In_Fe in rhombohedral FeRb2Se2O6 in No. 166 (1 in 4) was studied in M08-HX (remark: doubtful), where its calculated widest gap near the Fermi level equals 5.254 eV. Cr substituting for Ga in zinc-blende GaN in F-43m (1 in 27) was studied in r2SCAN+rVV10, where its net spin moment of the cell equals 2.956 μB and its largest spin moment on one atom equals 2.420 μB. Within r²SCAN, a (11-20)-oriented hexagonal SnNb4C2S surface in No. 187 (6.5 Å film) (remark: doubtful) is found to have a density of states within about 0.2 eV of the Fermi level of 0.600 states/eV per atom. Within GGA-PBEsol, Fe substituting for Au in Au in Im-3m (1 in 32) (remark: doubtful) is found to have a net spin moment of the cell of 3.129 μB. Within SevenNet-0 (machine-learned potential), tetragonal Rh3Ru in No. 123 is found to have a shear modulus (Hill average) of 55.79 GPa, a Young's modulus (Hill average) of 155.9 GPa, an elastic constant C11 of 344.6 GPa, an elastic constant C12 of 190.9 GPa, an elastic constant C13 of 229.9 GPa and an elastic constant C33 of 286.0 GPa. monoclinic GaAlIn8P6Sb4 in No. 5 was studied in r2SCAN+rVV10 (remark: doubtful: it includes the strain energy of another functional's geometry), where its energy of mixing from In4AlP3Sb2 and In4GaP3Sb2 in the Imm2 structure equals 0.326 meV/atom. Within r2SCAN+D3(BJ), neutral v_P (next to 3 Mo and 3 Ta) in hexagonal MoWTa2P4 in No. 187 (32-atom cell, from the pure elements) (remark: doubtful: it includes the strain energy of another functional's geometry) is found to have a formation energy of 4.18 eV. Within GGA-PBEsol, Sb_Se in orthorhombic Cd3S2Se in No. 43 (1 in 4) (remark: doubtful: the moment doesn't fit the electron count, so bands are partly filled on this k-mesh) is found to have a net spin moment of the cell of 0.776 μB and a largest spin moment on one atom of 0.209 μB. Ni_Fe (site 4 of 4) in tetragonal PtCo2Fe13 in No. 123 (7.69% Ni) was studied in GGA-PBEsol, where its density of states within about 0.4 eV of the Fermi level equals 0.860 states/eV per atom, its spin polarisation near the Fermi level equals -27.44 %, its net spin moment of the cell equals 35.54 μB and its largest spin moment on one atom equals 2.684 μB. Within r2SCAN+SOC, a (10-11)-oriented hexagonal TaTi2 surface in No. 191 (6.8 Å film) (remark: doubtful: a label or description may not fit the structure that was computed) is found to have a work function of 4.54 eV. Within r²SCAN, a (110)-oriented orthorhombic AgYBaSe3 surface in No. 63 (8.1 Å film) is found to have an electron affinity of 2.75 eV. Within r²SCAN, Fe substituting for Mg in karrooite (MgTi2O5) in Cmcm (1 in 6) is found to have a net spin moment of the cell of 4 μB and a largest spin moment on one atom of 3.570 μB. The (100) surface of In4GaAs2Sb3 in Imm2 (4.4 Å film) was studied in mTASK, where its calculated smallest direct gap equals 1.596 eV. monoclinic MnHgF6 in No. 12 was studied in rev-vdW-DF2, where its largest spin moment on one atom equals 2.700 μB. A neutral I-on-Cl antisite in KICl2 in R-3m (28-atom cell, from the pure elements) was studied in PET-OMat-S+D3(BJ) (machine-learned potential), where its formation energy equals 0.69 eV. The (110) surface of ScPt2In in Fm-3m (4.6 Å film) was studied in r²SCAN, where its mean distance to the nearest neighbour equals 2.678 Å, its distance between the film's outermost nuclei equals 2.678 Å and its shortest distance between two atoms equals 2.620 Å. trigonal Al3GaIn2As6 in No. 157 was studied in GW (G₀W₀@PBE), where its calculated widest gap near the Fermi level equals 1.376 eV and its calculated gap between filled and empty levels equals 1.376 eV. The (101) surface of Zr4RuRh in P4/mmm (15.6 Å film) was studied in optB88-vdW (remark: doubtful: it includes the strain energy of another functional's geometry), where its surface energy equals 2.09 J/m². Pt_Pd in tetragonal Zn2Pd2Ca in No. 127 (1 in 12) was studied in HSE, where its substitution energy equals -0.36 eV. Within GGA-PBEsol, Sn_As (next to 4 Al) in orthorhombic Al3GaPAs3 in No. 38 (1 in 18) (remark: doubtful: it relaxed to a cell whose proportions differ from the given one's by over 8%) is found to have a substitution energy of 2.48 eV. a (10-10)-oriented hexagonal AlCrTaC surface in No. 186 (12.9 Å film) was studied in r²SCAN, where its net magnetic moment equals 0.50 μB per atom. Within HSE, a neutral Mg vacancy in MgPt2Ga in I4/mmm (32-atom cell, from the pure elements) (remark: doubtful: it includes the strain energy of another functional's geometry) is found to have a formation energy of 1.72 eV. a (10-10)-oriented MgZn2-type Cd2Yb surface (10.2 Å film) was studied in r²SCAN (remark: doubtful), where its density of states within about 0.2 eV of the Fermi level equals 1.939 states/eV per atom. Within GGA-PBEsol, neutral v_Cu in tetragonal CuO in No. 131 (under +1.5% of biaxial strain in the (001) plane, 32-atom cell) is found to have a density of states within about 0.4 eV of the Fermi level of 0.526 states/eV per atom.